Calculated properties

1. AlClI2* dissociation to AlClI* + I* on the (110) face of Al-terminated D0₂₃ (ZrAl3-type) ZrAl3: harmonic transition-state theory on RPBE//rev-vdW-DF2 (remark: the saddle is mainly another motion than the bond's breaking) log10 of the forward rate constant in s⁻¹ (200 °C) 12.1, log10 of the forward rate constant in s⁻¹ (300 °C) 12.1, log10 of the forward rate constant in s⁻¹ (400 °C) 12.2, log10 of the backward rate constant in s⁻¹ (300 °C, per site at unit coverages) 9.5, log10 of the reaction probability per collision from the gas (300 °C) 0.0
2. surface step Rh(CH2CHCH2)(CO)2* + H* → Rh(CO)2* + CH3CHCH2* on an Rh(111) slab carrying 9.9 preadsorbed H atoms per nm², 1.01 nm² cell: harmonic transition-state theory on r²SCAN+rVV10//rev-vdW-DF2 (remark: the same calculation in rev-vdW-DF2 missed its lab check on clean surfaces' barriers; the saddle has no imaginary mode on a rigid slab; the barrier may be too low, as DFT didn't follow the whole path; DFT didn't follow the whole path; the saddle is mainly another motion than the bond's breaking; the slab's lower magnetic state isn't used; may be too fast, as any rise to the separated fragments isn't counted) log10 of the forward rate constant in s⁻¹ (200 °C, per site at unit coverages) -4.7, log10 of the forward rate constant in s⁻¹ (300 °C, per site at unit coverages) -1.5, log10 of the forward rate constant in s⁻¹ (400 °C, per site at unit coverages) 0.8
3. reaction Si3H8* → SiH3SiH2* + SiH3* on Si-terminated PtSi(011) (axes b < a < c) precovered with 3.8 CH2CHCH2 per nm², 1.58 nm² cell: harmonic transition-state theory on RPBE//rev-vdW-DF2 (remark: the layer rearranges into a higher form than its reference, and a lower one may exist; a lower path, on which other bonds change too, may exist; the reactant is unbound in this method, so this means little) log10 of the forward rate constant in s⁻¹ (200 °C) -17.6, log10 of the forward rate constant in s⁻¹ (300 °C) -12.4, log10 of the forward rate constant in s⁻¹ (400 °C) -8.9
4. the reaction Si3H8* → SiH3SiH2SiH2* + H* on Si-terminated tetragonal MoSi2(112) precovered with 8.1 Cl per nm², 1.24 nm² cell: harmonic transition-state theory on optB88-vdW//rev-vdW-DF2 (remark: the same calculation in rev-vdW-DF2 missed its lab check on clean surfaces' barriers; the surface itself rearranges; the layer has a lower arrangement that the search missed; the layer rearranges into a higher form than its reference, and a lower one may exist; may include a further rebuilding of the surface) log10 of the forward rate constant in s⁻¹ (200 °C) -5.9, log10 of the forward rate constant in s⁻¹ (300 °C) -2.7, log10 of the forward rate constant in s⁻¹ (400 °C) -0.5